{"compound": "α-cristobalite SiO2(101) surface with 4.9 single silanols/nm²", "system": "etch step (*NH)Si(CH3)3 + HCl(g) → *NH2 + SiCl(CH3)3(g) (HCl breaking the last Si-N back bond), 1.63 nm² cell", "method": "transition-state theory on HSE06-D3(BJ)//r2SCAN+rVV10 with a CCSD(T) cluster correction", "remark": "r2SCAN+rVV10 missed its lab check on barriers; a higher saddle may lie on the way; the saddle covers only a later part of the step", "log₁₀[r(1 Torr, 25 °C)/s⁻¹] for reaction from the gas phase (r per free site)": -6.6, "log₁₀[r(1 Torr, 250 °C)/s⁻¹] for reaction from the gas phase (r per free site)": -3.1, "log₁₀[r(1 Torr, 600 °C)/s⁻¹] for reaction from the gas phase (r per free site)": -1.2, "log10 of the elementary-step rate constant in s⁻¹ from the adsorbed state at T = 25 °C": -6.0, "log10 of the elementary-step rate constant in s⁻¹ from the adsorbed state at T = 250 °C": 2.0, "log10 of the elementary-step rate constant in s⁻¹ from the adsorbed state at T = 600 °C": 6.3}